{"compound": "Sc₂Mn₃Cu₉As₇", "space_group": "P-6, hexagonal", "system": "(12-30) face", "method": "r2SCAN", "surface energy σ [J/m²]": 0.97}
{"compound": "Y₃ZnIn₂", "space_group": "P4/mmm, tetragonal", "system": "(001) face", "method": "PBEsol", "surface energy σ [J/m²]": 1.32}
{"compound": "Ti₃MoGa₂", "space_group": "P-3m1, trigonal", "system": "(10-13) face", "method": "r2SCAN", "surface energy σ [J/m²]": 2.25}
{"compound": "spinel MnRh₂O₄", "system": "(311) face", "method": "r²SCAN+U", "remark": "may be polar", "surface energy σ [J/m²]": 1.75}
{"compound": "MnGe", "space_group": "P2₁3, cubic", "system": "(210) face", "method": "r2SCAN", "surface energy σ [J/m²]": 1.00}
{"compound": "scheelite-type AgTcO₄", "system": "(213) face", "method": "r2SCAN", "surface energy σ [J/m²]": 0.28}
{"compound": "cubic GeTe", "system": "(100) face", "method": "r²SCAN+rVV10", "surface energy σ [J/m²]": 0.36}
{"compound": "Mg2Pt", "space_group": "I4/mcm", "system": "(110) surface", "method": "r2SCAN", "surface energy σ [J/m²]": 1.12}
{"compound": "MgCr2S4", "space_group": "Fd-3m", "system": "(100) surface", "method": "r²SCAN+rVV10", "remark": "may be polar", "surface energy σ [J/m²]": 1.06}
{"compound": "SnBi₄Po₇", "space_group": "P-3m1, trigonal", "system": "(10-13) face", "method": "r²SCAN+rVV10", "surface energy σ [J/m²]": 0.42}
{"compound": "YMoO₃", "space_group": "Pnma, orthorhombic", "system": "(100) face", "method": "r²SCAN+U", "surface energy σ [J/m²]": 1.65}
{"compound": "Ba₃AlF₉", "space_group": "Pnma, orthorhombic", "system": "(210) face", "method": "r2SCAN", "surface energy σ [J/m²]": 0.44}
{"compound": "SbSe₂", "space_group": "C2/m, monoclinic", "system": "(311) face", "method": "r²SCAN+rVV10", "surface energy σ [J/m²]": 0.35}
{"compound": "FeNi₅", "space_group": "C2/m, monoclinic", "system": "(101) face", "method": "r2SCAN", "surface energy σ [J/m²]": 2.21}
{"compound": "Zn₃WN₄", "space_group": "Pmn2₁, orthorhombic", "system": "(010) face", "method": "r2SCAN", "surface energy σ [J/m²]": 0.98}
{"compound": "Zr2NiAl3", "space_group": "R-3m", "system": "(10-11) surface, no spin", "method": "PBEsol", "surface energy σ [J/m²]": 1.91}
{"compound": "Co₂₁In₂B₆", "space_group": "Fm-3m, cubic", "system": "(100) face", "method": "r2SCAN", "surface energy σ [J/m²]": 2.18}
{"compound": "AgZn₂AlS₄", "space_group": "I-42m, tetragonal", "system": "(101) face", "method": "r2SCAN", "remark": "may be polar", "surface energy σ [J/m²]": 0.79}
{"compound": "chalcopyrite BeGeP₂", "system": "(001) face", "method": "r2SCAN", "surface energy σ [J/m²]": 1.25}
{"compound": "cubic perovskite CsCaCl₃", "space_group": "Pm-3m, cubic", "system": "(210) face", "method": "r²SCAN+rVV10", "surface energy σ [J/m²]": 0.42}
{"compound": "AgInI4", "space_group": "I-4", "system": "(114) surface", "method": "r²SCAN+rVV10", "remark": "perhaps lowered by a distortion", "surface energy σ [J/m²]": 0.24}
{"compound": "Cu₆I₅Br", "space_group": "Cm, monoclinic", "system": "(13-3) face", "method": "r²SCAN+rVV10", "surface energy σ [J/m²]": 0.25}
{"compound": "CoAs2O6", "space_group": "P-31m", "system": "(10-11) surface", "method": "r2SCAN", "surface energy σ [J/m²]": 1.03}
{"compound": "zinc blende GaBi", "space_group": "F-43m, cubic", "system": "(100) face", "method": "r²SCAN+D4", "surface energy σ [J/m²]": 0.61}
{"compound": "CaSc₄O₆", "space_group": "C2/m, monoclinic", "system": "(010) face", "method": "r2SCAN", "surface energy σ [J/m²]": 1.08}
{"compound": "antiperovskite MgCo3C", "space_group": "Pm-3m", "system": "(210) surface", "method": "r2SCAN", "surface energy σ [J/m²]": 2.33}
{"compound": "RuPS", "space_group": "P2₁3, cubic", "system": "(100) face", "method": "r²SCAN+rVV10", "surface energy σ [J/m²]": 0.88}
{"compound": "MnFeAl", "space_group": "P6₃/mmc, hexagonal", "system": "(11-24) face", "method": "r2SCAN", "remark": "perhaps lowered by a distortion", "surface energy σ [J/m²]": 1.91}
{"compound": "La2PtSi3", "space_group": "P6/mmm", "system": "(20-21) surface", "method": "r2SCAN", "surface energy σ [J/m²]": 1.14}
{"compound": "Ti₂Ta₃W", "space_group": "P-1, triclinic", "system": "(101) face", "method": "r2SCAN", "surface energy σ [J/m²]": 2.72}
{"compound": "Ca4Mg3H14", "space_group": "P-62m", "system": "(11-23) surface", "method": "r2SCAN", "surface energy σ [J/m²]": 0.73}
{"compound": "Ba3Cr2WO9", "space_group": "P63/mmc", "system": "(10-10) surface", "method": "r2SCAN", "surface energy σ [J/m²]": 1.26}